Computed values

We ran mBEEF on MoCoNi2 in I4/mmm (remark: doubtful: it includes the strain energy of another functional's geometry) and found that its ΔH_f is 0.04 eV atom⁻¹.
When La2Rh2Zn in C2/c is calculated with DFT-PBEsol, the lowest optical phonon frequency at Γ (imaginary shown as negative) is 66.27 cm^-1.
We ran DFT-HSE06 on the (100) surface plane of Tl5BiTe4 in C2/m (9.6 Å film) and found that its calculated electronic band gap is 0.90 eV.
When the (010) surface plane of Ca2Zn3Ge in Pmc2_1 (7.7 Å film) is calculated with DFT (LDA), the work function φ is 2.27 eV.
When palmierite-type K2PbMo2O8 is calculated with DFT-r2SCAN, the ΔH_f is -2.17 eV atom⁻¹.
When substitutional antimony on the tantalum site (SbTa) in a sheet of TaW2S4Se2 (1 in 5) is calculated with TM (remark: doubtful), the work function φ is 5.16 eV.
When substitutional cobalt on the gold site (CoAu) in BaLaAuTe3 in Cmcm (1 in 6) is calculated with DFT-PBEsol, the calculated highest occupied to lowest unoccupied eigenvalue gap is 0.177 eV.
We ran DFT-r2SCAN on VAu in P2_1/m and found that its volume is 15.5 A^3/atom.
We ran AM05 on tetragonal Sr2CoMoO6 (remark: not the ground state) and found that its D(E) averaged from about 0.4 eV below to about 0.4 eV above E_F is 0.336 states/eV per atom, its spin polarization around the Fermi energy is -79.52 % and its largest local magnetic moment (spin contribution) is 2.584 Bohr magnetons.
Experiment gives GaAs0.5Sb0.5 (alloy, F-43m) a band gap of 0.81 eV. When chalcopyrite GaAs0.5Sb0.5 is calculated with GW (G₀W₀@r2SCAN), the calculated min. direct gap is 1.167 eV.
When Ga7Al7O12F2 in P-1 (close pair) is calculated with DFT-HSE06 (remark: doubtful: it includes the strain energy of another functional's geometry), the pair interaction energy (negative = attractive) is -0.233 eV.
When a neutral Zr vacancy in ZrTiCu2Si4 in P4mm (32-atom cell) is calculated with r2SCAN+rVV10+SOC, the D(E) averaged from about 0.4 eV below to about 0.4 eV above E_F is 0.389 states/eV per atom.
We ran DFT-HSE06 on Ni substituting for Ga in Ga2SiO5 in Cmcm (25% Ni) (remark: doubtful) and found that its calculated max. energy gap near E_F is 1.900 eV.
When a sheet of PtSe2Br2 in C2/m (1 layer) is calculated with rVV10, the energy of cleavage is 0.37 J/m².
When Sc5CuZn4 in P4/mmm is calculated with DFT-PBEsol (remark: without LO-TO splitting), the highest phonon wavenumber at q = 0 (without LO–TO splitting) is 231 cm^-1.
We ran PET-OMAD-S (machine-learned potential) on Cu2HfP2 in P-3m1 and found that its volume is 14.9 A^3/atom.